DFT results

lithium cadmium gallium sulfide (LiCd2GaS4) (No. 31)
functional: DFT (r2SCAN)
scattering efficiency of the strongest Raman line above 50 cm⁻¹: 110.3 10⁻⁹ per cm and steradian
scattering efficiency of all the Raman lines above 50 cm⁻¹, longitudinal ones aside: 580.6 10⁻⁹ per cm and steradian
share of the strongest Raman line in the spectrum's area: 19 %
highest vibration at Γ, without the longitudinal shift: 370 cm⁻¹